Compound  Space group  Theory  Remark  Result  lab value
CaY2ScAs4  P2/m  r²SCAN  -  ρ × λ (worst axis) 31.2 ×10⁻¹⁶ Ω m²  -
Ni₃B₂O₆ kotoite  -  r2SCAN+U  -  Néel temperature T_N 25 K; magnetic transition temperature from mean-field theory (MFT) 39 K; θ_CW 2.5 K; bandwidth of the spin-wave dispersion 17 meV; maximum magnon velocity v_max 2.8 km/s; smallest spin wave velocity 2.3 km/s  Néel temperature = 49 K (orthorhombic), Curie-Weiss temperature = -5 K (kotoite, polycrystal, magnetic susceptibility)
Ni3Sn  Fm-3m  r²SCAN  elastically unstable  single-crystal elastic constant C11 174 GPa; single-crystal elastic constant C12 191 GPa; single-crystal elastic constant C44 112 GPa  -
Fe₃CaO₅  Cmcm, orthorhombic  r2SCAN+U  -  mean Bader effective charge Q_B of Ca 1.57 e; mean Bader effective charge Q_B of Fe 1.73 e; mean Bader effective charge Q_B of O -1.35 e  -
CaEu2I6  P-31m  r2SCAN+rVV10  -  mean Bader effective charge Q_B of Ca 1.54 e; mean Bader effective charge Q_B of Eu 1.47 e; mean Bader effective charge Q_B of I -0.75 e  -
Tb2MgGe2  P4/mbm  HSE06  4f levels left out  calculated bandgap 0.00 eV  -
Zr₄Sr₄O₁₁  P1, triclinic  r²SCAN  -  net magnetization 0.00 μB/atom  -
SnAuBaTe₃  P2₁/m, monoclinic  r2SCAN+rVV10  -  ρ × λ (worst axis) 110 ×10⁻¹⁶ Ω m²  -
ordered Mg₀.₅Zn₀.₅Pt  Cmmm, orthorhombic  r²SCAN  -  width of the hyperbolic region 0.00 eV; mean ε2 over 800–2500 nm (interband only, no Drude term) 13  -
In₂Ba₆NF  Fm3̄m, cubic  r2SCAN+rVV10  -  bulk modulus B_0 31 GPa  -
CdLiCs₂Br₅  Cmc2₁, orthorhombic  r2SCAN+rVV10 shifted to the HSE06 gap  -  refractive index along the a axis at 589 nm 1.79; index of refraction along b at a wavelength of 589 nm 1.80; index of refraction along c at a wavelength of 589 nm 1.77  -
Rh₆YP₄  P6̄, hexagonal  r²SCAN  -  imaginary part of the interband dielectric function at 0.5 eV 45; imaginary part of the interband dielectric function at 0.75 eV 26; imaginary part of the interband dielectric function at 1 eV 24; imaginary part of the interband dielectric function at 1.25 eV 22; imaginary part of the interband dielectric function at 1.5 eV 23; imaginary part of the interband dielectric function at 2 eV 21  -
Pa₂ClF₈  C2/m, monoclinic  r²SCAN  -  Pa local moment 0.38 μ_B  -
GeAsSe  Pnna  r2SCAN+rVV10  -  mean Bader effective charge Q_B of Ge 0.71 e; mean Bader effective charge Q_B of As -0.15 e; mean Bader effective charge Q_B of Se -0.55 e  -
AlGa₂Ni₃  P4/mmm, tetragonal  r²SCAN  -  ε′(633 nm) 1.5; imaginary relative permittivity (2nk) at 633 nm 7.9  -
SnCaLiN  I4mm, tetragonal  r²SCAN  -  mean Bader effective charge Q_B of Li 0.86 e; mean Bader effective charge Q_B of Ca 1.44 e; mean Bader effective charge Q_B of Sn -0.44 e; mean Bader effective charge Q_B of N -1.85 e  -